DFT results

[r²SCAN] Sr4Zn2Ga [R-3m]: R(450 nm) = 58 %, R(550 nm) = 61 %, R(633 nm) = 63 %, R(650 nm) = 64 %
[r²SCAN] Al1 Cu2 Hf2 [#127]: R(450 nm) = 54 %, R(550 nm) = 57 %, R(633 nm) = 58 %, R(650 nm) = 58 %
[r²SCAN] B1 Ga2 Mg3 Rh3 [#189]: R(450 nm) = 50 %, R(550 nm) = 51 %, R(633 nm) = 52 %, R(650 nm) = 53 %
[r²SCAN] Ni6 V1 Zn5 [#65]: R(450 nm) = 57 %, R(550 nm) = 63 %, R(633 nm) = 63 %, R(650 nm) = 63 %
[r²SCAN] Au6 In1 La1 [#25]: R(450 nm) = 51 %, R(550 nm) = 65 %, R(633 nm) = 71 %, R(650 nm) = 72 %
[r²SCAN] Ga5 Mg4 Pd2 [#10]: R(450 nm) = 75 %, R(550 nm) = 75 %, R(633 nm) = 78 %, R(650 nm) = 79 %
[r²SCAN] Ba1 Mo3 Se3 [#176]: R(450 nm) = 38 %, R(550 nm) = 38 %, R(633 nm) = 35 %, R(650 nm) = 34 %
[r²SCAN] P2 Pt6 Sr1 [#205]: R(450 nm) = 47 %, R(550 nm) = 48 %, R(633 nm) = 55 %, R(650 nm) = 55 %
[r2SCAN+rVV10] Ca2Os2I [P63/mmc]: R(450 nm) = 26 %, R(550 nm) = 28 %, R(633 nm) = 29 %, R(650 nm) = 31 %
[r²SCAN] Ba2 Pt1 [#225]: R(450 nm) = 19 %, R(550 nm) = 28 %, R(633 nm) = 60 %, R(650 nm) = 61 %
[r²SCAN] Ag1 Al2 Sr1 [#63]: R(450 nm) = 51 %, R(550 nm) = 51 %, R(633 nm) = 47 %, R(650 nm) = 47 %
[r²SCAN] Cu1 Ga2 Sc3 [#123]: R(450 nm) = 53 %, R(550 nm) = 54 %, R(633 nm) = 55 %, R(650 nm) = 55 %
[r²SCAN] Ni5Zn4 [I4/mmm]: R(450 nm) = 52 %, R(550 nm) = 59 %, R(633 nm) = 67 %, R(650 nm) = 68 %
[r²SCAN] Ga2 Ir2 Y1 [#129]: R(450 nm) = 55 %, R(550 nm) = 55 %, R(633 nm) = 56 %, R(650 nm) = 57 %
[r²SCAN] Sr3Ga2Si3 [Cmcm]: R(450 nm) = 43 %, R(550 nm) = 43 %, R(633 nm) = 41 %, R(650 nm) = 41 %
[r²SCAN] La1 Mg3 Zn2 [#12]: R(450 nm) = 58 %, R(550 nm) = 65 %, R(633 nm) = 63 %, R(650 nm) = 62 %
[r²SCAN] Ir7 Mg1 [#225]: R(450 nm) = 74 %, R(550 nm) = 75 %, R(633 nm) = 75 %, R(650 nm) = 75 %
[r²SCAN] SrNiPdSi2 [I-4m2]: R(450 nm) = 39 %, R(550 nm) = 41 %, R(633 nm) = 47 %, R(650 nm) = 50 %
[r²SCAN] Ca2 Ga3 Pd4 [#64]: R(450 nm) = 49 %, R(550 nm) = 59 %, R(633 nm) = 63 %, R(650 nm) = 64 %
[r²SCAN] Ni5GaS [P4/mmm]: R(450 nm) = 56 %, R(550 nm) = 63 %, R(633 nm) = 63 %, R(650 nm) = 63 %
[r2SCAN+rVV10] Ni1 S2 [#166]: R(450 nm) = 47 %, R(550 nm) = 54 %, R(633 nm) = 54 %, R(650 nm) = 53 %
[r²SCAN] Ru1 Y2 Zn2 [#12]: R(450 nm) = 54 %, R(550 nm) = 55 %, R(633 nm) = 58 %, R(650 nm) = 59 %
[r²SCAN] Al9 Pt2 Sr3 [#71]: R(450 nm) = 54 %, R(550 nm) = 53 %, R(633 nm) = 54 %, R(650 nm) = 55 %
[r²SCAN] Ga3 Ge4 La2 [#64]: R(450 nm) = 64 %, R(550 nm) = 64 %, R(633 nm) = 64 %, R(650 nm) = 64 %
[r²SCAN] Hf1 Mo1 Pd1 Zr1 [#99]: R(450 nm) = 52 %, R(550 nm) = 55 %, R(633 nm) = 54 %, R(650 nm) = 55 %
[r²SCAN] Sr2PdAu3 [Pmm2]: R(450 nm) = 37 %, R(550 nm) = 41 %, R(633 nm) = 41 %, R(650 nm) = 41 %
[r²SCAN] Co1 Cu1 Hf1 Ni1 [#47]: R(450 nm) = 58 %, R(550 nm) = 63 %, R(633 nm) = 63 %, R(650 nm) = 62 %
[r²SCAN] Cu1 Pb1 Y1 [#186]: R(450 nm) = 50 %, R(550 nm) = 57 %, R(633 nm) = 60 %, R(650 nm) = 59 %
[r²SCAN] L21 TbCu2In: R(450 nm) = 42 %, R(550 nm) = 52 %, R(633 nm) = 46 %, R(650 nm) = 46 %
[r²SCAN] Ga2 Mg1 Ni5 [#139]: R(450 nm) = 47 %, R(550 nm) = 54 %, R(633 nm) = 57 %, R(650 nm) = 58 %
[r²SCAN] Cu1 Pt2 Zn1 [#225]: R(450 nm) = 54 %, R(550 nm) = 60 %, R(633 nm) = 59 %, R(650 nm) = 59 %
[r²SCAN] Ca3 Cu2 Ga4 [#12]: R(450 nm) = 58 %, R(550 nm) = 57 %, R(633 nm) = 60 %, R(650 nm) = 61 %